Simulation summary

Within SevenNet-l3i5 (machine-learned potential), hexagonal VTi6SiC4 in P-6m2, no. 187 (ε_biax = +3% in the (10-10) plane, all other strains zero) is found to have an energy relative to the unstrained cell of 25.71 meV/atom and a mean in-plane stress, positive in tension of 10.48 GPa.